Simulation summary

crystal & symmetry & case & theory & remark & theoretical band gap [eV] \\
\hline
VSn$_{2}$ & I4/mcm & (101) face, thickness t = 4.1 Å & DFT-r2SCAN & - & 0.00 \\
Au$_{5}$Cu$_{4}$Ga$_{2}$ & C2/m & - & r2SCAN-L & - & 0.00 \\
Ti8Ta & I4/mmm & - & optPBE-vdW & - & 0.00 \\
Mg$_{2}$Rh & P-62m & (10-10) face, thickness t = 6.5 Å & DFT-PBEsol & - & 0.00 \\
HfTi$_{2}$Cu$_{3}$Ga$_{3}$ & Amm2 & - & DFT-HSE06 & - & 0.00 \\
La$_{3}$RuIn & P6$_{3}$/mmc & (10-10) face, thickness t = 6.5 Å & r2SCAN+rVV10 & - & 0.00 \\
In$_{6}$GaAs$_{2}$PSb$_{4}$ & Cm & - & DFT-HSE06 & - & 0.18 \\
ordered In$_{0.75}$Al$_{0.25}$N & R-3m & - & PBEsol+D3 & - & 0.88 \\
MoCo$_{2}$Al & P4/mmm & (110) face, thickness t = 5.7 Å & DFT-HSE06 & - & 0.00 \\
Sr2PtI & P21/m & (100) surface, 12.3 Å film & DFT-HSE06 & - & 0.00 \\
ordered In$_{0.8}$Al$_{0.2}$Sb & I-4m2 & (100) face, thickness t = 9.1 Å & DFT-HSE06 & - & 1.30 \\
WCo2Ni & - & (100) film, about 9 Å thick ({110} on the underlying tetragonal axes), with Fe for the outermost Co & DFT-HSE06 & - & 0.00 \\
Hf$_{5}$Zn$_{3}$ & P4/mmm & (110) face, thickness t = 6.8 Å & DFT-HSE06 & - & 0.00 \\
Ca$_{4}$MgS$_{5}$ & Immm & - & DFT-HSE06 & - & 3.54 \\
Li$_{2}$YO$_{6}$I & R-3 & (11-20) face, thickness t = 10.3 Å & DFT-HSE06 & - & 3.16 \\
Sc$_{3}$GeN & P4/mbm & (101) face, thickness t = 3.5 Å & DFT-r2SCAN & - & 0.22 \\
ordered Cu$_{2}$Hf$_{0.5}$Zr$_{0.5}$Se$_{3}$ & Pm & - & mBJ & - & 0.60 \\
TaNbVW$_{9}$ & Imm2 & - & DFT-HSE06 & - & 0.00 \\
CrIr$_{3}$ & Pm-3m & (111) face, thickness t = 8.7 Å & BLYP & - & 0.00 \\
InSbSTe$_{2}$ & Pm & two-dimensional (2D) nanosheet, 1L & MS-PBEl & - & 0.60 \\
GdPdTl & P-62m & (10-10) face, thickness t = 6.7 Å & DFT-HSE06 & - & 0.00 \\
Mg2OsRuO8 & P2 & - & DFT-HSE06 & doubtful & 0.61 \\
Zr$_{3}$N$_{2}$ & R3m & (11-20) face, thickness t = 6.4 Å & DFT-HSE06 & - & 0.00 \\
Sb2SSeTe & C2/m & sheet, 2 layers & r2SCAN+D3(BJ) & - & 0.38 \\